Simulation summary

formula & case & theory & remark & result \\
\hline
unsupported 6-cation-layer (011) slab cleaved from ferroelectric o-HfO2 (Pca21) & [001] polar axis, 1×2 in-plane supercell, 1 extra O²⁻ on the positive surface and 1 missing from the negative surface per 74 Å² & r²SCAN+rVV10 & not checked against measurements & mean bond length of O bound to 2 cations (at the polarization's positive face) 2.00 Å; mean Bader charge of O bound to 2 cations (at the polarization's positive face) -1.29 e; mean bond length of O bound to 3 cations (at the polarization's positive face) 2.12 Å; mean Bader charge of O bound to 3 cations (at the polarization's positive face) -1.31 e \\
unsupported 6-cation-layer (100) slab cleaved from ferroelectric o-Hf0.5Zr0.5O2 (Pca21) & polar c axis, alternating Hf and Zr planes, 1 O adsorbed as peroxide on each surface per 26 Å² cell & r²SCAN+rVV10 & not checked against measurements & mean bond length of O bound to 2 cations (at the polarization's negative face) 2.01 Å; mean Bader charge of O bound to 2 cations (at the polarization's negative face) -1.24 e; mean bond length of O bound to 3 cations (at the polarization's negative face) 2.09 Å; mean Bader charge of O bound to 3 cations (at the polarization's negative face) -1.30 e; mean bond length of O bound to 4 cations (at the polarization's negative face) 2.22 Å; mean Bader charge of O bound to 4 cations (at the polarization's negative face) -1.34 e \\
unsupported 8-cation-layer (101) slab cleaved from ferroelectric o-ZrO2 (Pca21) & polar c axis, +1.5% in-plane biaxial strain, unpassivated & r²SCAN+rVV10 & not checked against measurements; it may have no barrier to the lower form; only metastable & mean bond length of O bound to 2 cations (at the polarization's positive face) 2.05 Å; mean Bader charge of O bound to 2 cations (at the polarization's positive face) -1.27 e; mean bond length of O bound to 3 cations (at the polarization's positive face) 2.15 Å; mean Bader charge of O bound to 3 cations (at the polarization's positive face) -1.33 e \\